DFT results

| compound | symmetry | case | theory | formation energy E_f [eV] |
|---|---|---|---|---|
| Mg12In3Bi | P4/mmm | neutral Bi-on-Mg antisite (site 5 of 5), 32-atom cell, from the pure elements | r²SCAN | 0.28 |